{"formula": "hexagonal ZnO", "sg": "P63mc, #186", "case": "hexagonal wurtzite, hydrostatic pressure held at 8 GPa, stretched along [0001], other stresses kept at their hydrostatic values, stress and strain zeroed after pressurization", "xc": "RPBE", "true stress σ at a tensile strain of 21.2% [GPa]": 25.4, "true stress σ at a tensile strain of 22.5% [GPa]": 13.2}
{"formula": "hexagonal Pd2Si", "sg": "P-62m, #189", "case": "Fe2P-type crystal, [10-10] tensile test, cell otherwise free to relax", "xc": "RPBE", "true stress σ at a tensile strain of 1% [GPa]": 0.91, "true stress σ at a tensile strain of 2.5% [GPa]": 2.24}
{"formula": "tetragonal SiO2", "sg": "P41212, #92", "case": "tetragonal α-cristobalite, [110] tension, other five stress components relaxed", "xc": "RPBE", "remark": "past the first instability in r2SCAN", "true stress σ at a tensile strain of 47.5% [GPa]": 56.2, "true stress σ at a tensile strain of 48.8% [GPa]": 56.5}
{"formula": "hexagonal NbSi2", "sg": "P6222, #180", "case": "C40-type, [2-1-10] tensile loading, transverse and shear stresses relaxed", "xc": "RPBE", "true stress σ at a tensile strain of 1% [GPa]": 3.03, "true stress σ at a tensile strain of 2.5% [GPa]": 7.21, "true stress σ at a tensile strain of 5% [GPa]": 13.1, "true stress σ at a tensile strain of 7.5% [GPa]": 17.9, "true stress σ at a tensile strain of 10% [GPa]": 21.6, "true stress σ at a tensile strain of 12.5% [GPa]": 24.2}
{"formula": "hexagonal WC", "sg": "P-6m2, #187", "case": "WC-type crystal, [0001] tensile test, cell otherwise free to relax", "xc": "RPBE", "true stress σ at a tensile strain of 1% [GPa]": 8.37, "true stress σ at a tensile strain of 2.5% [GPa]": 20.2, "true stress σ at a tensile strain of 5% [GPa]": 37.7, "true stress σ at a tensile strain of 7.5% [GPa]": 52.6, "true stress σ at a tensile strain of 10% [GPa]": 65.3, "true stress σ at a tensile strain of 12.5% [GPa]": 76.1}
{"formula": "tetragonal TiAl", "sg": "P4/mmm, #123", "case": "L1₀, uniaxial tension along [100], other stresses relaxed", "xc": "RPBE", "true stress σ at a tensile strain of 1% [GPa]": 1.17, "true stress σ at a tensile strain of 2.5% [GPa]": 2.99, "true stress σ at a tensile strain of 5% [GPa]": 5.99, "true stress σ at a tensile strain of 7.5% [GPa]": 8.86, "true stress σ at a tensile strain of 10% [GPa]": 11.5, "true stress σ at a tensile strain of 12.5% [GPa]": 13.7}
{"formula": "tetragonal TiO2", "sg": "P42/mnm, #136", "case": "rutile structure, uniaxial tensile stress along [100]", "xc": "DFT-r2SCAN", "remark": "past the first instability in r2SCAN", "true stress σ at a tensile strain of 32.5% [GPa]": 32.8, "true stress σ at a tensile strain of 35% [GPa]": 31.9}
{"formula": "cubic GaN", "sg": "F-43m, #216", "case": "[100] tensile deformation with full transverse and shear relaxation", "xc": "RPBE", "remark": "past the first instability in r2SCAN", "true stress σ at a tensile strain of 35% [GPa]": 58.6, "true stress σ at a tensile strain of 37.5% [GPa]": 59.6, "true stress σ at a tensile strain of 40% [GPa]": 59.9, "true stress σ at a tensile strain of 42.5% [GPa]": 59.4, "true stress σ at a tensile strain of 45% [GPa]": 58.3}
{"formula": "CuBe", "sg": "Pm-3m", "case": "in tension along [110], other stresses relaxed", "xc": "DFT-PBEsol", "remark": "past the first instability in r2SCAN", "true stress σ at a tensile strain of 22.5% [GPa]": 30.8, "true stress σ at a tensile strain of 25% [GPa]": 30.0}
{"formula": "cubic AlAs", "sg": "F-43m, #216", "case": "strained along the (111) plane normal, no lateral cell relaxation", "xc": "DFT-r2SCAN", "true stress σ at a tensile strain of 16.5% [GPa]": 14.7, "true stress σ at a tensile strain of 18% [GPa]": 14.6, "true stress σ at a tensile strain of 21% [GPa]": 13.3}
{"formula": "Co", "sg": "P63/mmc", "case": "under a constant hydrostatic pressure of 4 GPa, in tension along [0001], other stresses relaxed, stress and strain counted from the hydrostatic state", "xc": "DFT-r2SCAN", "remark": "past the first instability in PBEsol", "true stress σ at a tensile strain of 27.5% [GPa]": 41.5, "true stress σ at a tensile strain of 30% [GPa]": 42.2, "true stress σ at a tensile strain of 32.5% [GPa]": 42.4, "true stress σ at a tensile strain of 35% [GPa]": 42.1, "true stress σ at a tensile strain of 37.5% [GPa]": 41.6, "true stress σ at a tensile strain of 40% [GPa]": 40.6}
{"formula": "cubic NbN", "sg": "Fm-3m, #225", "case": "relaxed [111] tensile loading at a fixed hydrostatic pressure of −2 GPa, stress and strain measured from equilibrium at that pressure", "xc": "DFT-PBEsol", "remark": "in r2SCAN the structure is unstable, or nearly so, even before it's strained", "true stress σ at a tensile strain of 12.5% [GPa]": 21.5, "true stress σ at a tensile strain of 15% [GPa]": 26.4, "true stress σ at a tensile strain of 17.5% [GPa]": 33.2, "true stress σ at a tensile strain of 20% [GPa]": 40.7, "true stress σ at a tensile strain of 22.5% [GPa]": 48.6, "true stress σ at a tensile strain of 25% [GPa]": 56.5}
{"formula": "hexagonal CrSi2", "sg": "P6222, #180", "case": "C40-type, [2-1-10] tensile loading, transverse and shear stresses relaxed", "xc": "DFT-r2SCAN", "true stress σ at a tensile strain of 1% [GPa]": 4.03, "true stress σ at a tensile strain of 2.5% [GPa]": 9.51, "true stress σ at a tensile strain of 5% [GPa]": 17.3, "true stress σ at a tensile strain of 7.5% [GPa]": 23.4, "true stress σ at a tensile strain of 10% [GPa]": 28.1, "true stress σ at a tensile strain of 12.5% [GPa]": 31.6}
{"formula": "cubic NiAl", "sg": "Pm-3m, #221", "case": "strained along the (110) plane normal, no lateral cell relaxation", "xc": "DFT-r2SCAN", "true stress σ at a tensile strain of 1.2% [GPa]": 3.75, "true stress σ at a tensile strain of 3% [GPa]": 8.82, "true stress σ at a tensile strain of 6% [GPa]": 15.9, "true stress σ at a tensile strain of 9% [GPa]": 21.4}
{"formula": "hexagonal TaSi2", "sg": "P6222, #180", "case": "C40-type, [0001] tensile loading, transverse and shear stresses relaxed", "xc": "RPBE", "remark": "past the first instability in r2SCAN", "true stress σ at a tensile strain of 17.5% [GPa]": 33.5, "true stress σ at a tensile strain of 20% [GPa]": 33.8, "true stress σ at a tensile strain of 22.5% [GPa]": 33.5, "true stress σ at a tensile strain of 25% [GPa]": 32.4}
{"formula": "cubic HfN", "sg": "Fm-3m, #225", "case": "[111] tensile deformation with full transverse and shear relaxation", "xc": "DFT-PBEsol", "true stress σ at a tensile strain of 15% [GPa]": 46.9, "true stress σ at a tensile strain of 17.5% [GPa]": 54.3}